Computed values

| formula | space group | functional | result | lab value |
|---|---|---|---|---|
| ZrNb2O6F2 | Cmm2 | r2SCAN | volumetric mass density 4.09 g/cm3; crystal binding energy relative to isolated atoms 6.57 eV/atom | - |
| LiCa2PtN2 | Pmmm | r2SCAN+rVV10 | volumetric mass density 5.32 g/cm3; energy relative to competing phases 16 meV per atom; crystal binding energy relative to isolated atoms 4.45 eV/atom; density of states at the Fermi level 0.14 per eV per atom | - |
| Pb2ScF7 | Immm | r2SCAN | volumetric mass density 7.29 g/cm3; energy relative to competing phases 92 meV per atom; crystal binding energy relative to isolated atoms 4.74 eV/atom | - |
| K3Sb2 | C2/m | r2SCAN+rVV10 | volumetric mass density 2.88 g/cm3; energy relative to competing phases 38 meV per atom; crystal binding energy relative to isolated atoms 2.20 eV/atom; density of states at the Fermi level 0.10 per eV per atom | - |
| KCaPd2H4 | P4/mmm | r2SCAN | volumetric mass density 4.64 g/cm3; energy relative to competing phases 16 meV per atom; crystal binding energy relative to isolated atoms 3.03 eV/atom; density of states at the Fermi level 0.16 per eV per atom | - |
| K3O(NO2) | P-421m | r2SCAN+rVV10 | volumetric mass density 2.30 g/cm3; energy relative to competing phases 48 meV per atom; crystal binding energy relative to isolated atoms 3.41 eV/atom | - |
| BaCrH3 | Pm-3m | r2SCAN+rVV10 | volumetric mass density 4.78 g/cm3; crystal binding energy relative to isolated atoms 2.92 eV/atom; density of states at the Fermi level 0.195 per eV per atom | - |
| KSrPSe3S | Pnma | r2SCAN+rVV10 | volumetric mass density 3.53 g/cm3; energy relative to competing phases 9 meV per atom; crystal binding energy relative to isolated atoms 3.73 eV/atom | - |
| Na4MgGe | P4/nmm | r2SCAN | volumetric mass density 1.66 g/cm3; energy relative to competing phases 54 meV per atom; density of states at the Fermi level 0.40 per eV per atom | - |
| NaSrHg2 | P4/nmm | r2SCAN | volumetric mass density 7.48 g/cm3; energy relative to competing phases 23 meV per atom; crystal binding energy relative to isolated atoms 1.35 eV/atom; density of states at the Fermi level 0.63 per eV per atom | - |
| S3O8 | P1 | r2SCAN | volumetric mass density 2.14 g/cm3; energy relative to competing phases 32 meV per atom; crystal binding energy relative to isolated atoms 3.94 eV/atom | - |
| ScZr3N4 | Pm-3m | r2SCAN | volumetric mass density 6.55 g/cm3; energy relative to competing phases 1 meV per atom; crystal binding energy relative to isolated atoms 7.06 eV/atom; density of states at the Fermi level 0.28 per eV per atom | - |
| MgGa2As2Se4 | P-3m1 | optB86b-vdW | volumetric mass density 4.72 g/cm3 | - |
| Ta2ReOs | Fm-3m | PBEsol | volumetric mass density 19.39 g/cm3; density of states at the Fermi level 0.64 per eV per atom | - |
| NaN3 | R-3m | r2SCAN+rVV10 | volumetric mass density 1.93 g/cm3; crystal binding energy relative to isolated atoms 4.05 eV/atom | density 1.85 g/cm³ (298 K) |
| PtRhSBr5 | P-1 | r2SCAN+rVV10 | volumetric mass density 6.02 g/cm3 | - |